With a mean-field microkinetic model on optB88-vdW//rev-vdW-DF2 (worse than guessing on published processes), we obtain for thermal ALD of Mo on Mo(111) using MoO2(acac)2 followed by CH3OH (doses: 10 Pa for 2 s then 100 Pa for 10 s, with 5 s purges, acac: acetylacetonate) (remark: this model missed its lab check; the precursor already loosens a ligand as it lands; the model has no sink for the precursor's carbon, so any that stays limits growth; no growth of Mo, with solid C favoured; that may be false, as this functional puts deposition too far uphill) a net number of Mo atoms deposited per unit area per cycle at 200 °C of 0.00 atoms/nm², a net number of Mo atoms deposited per unit area per cycle at 300 °C of 0.00 atoms/nm² and a net number of Mo atoms deposited per unit area per cycle at 400 °C of 0.00 atoms/nm².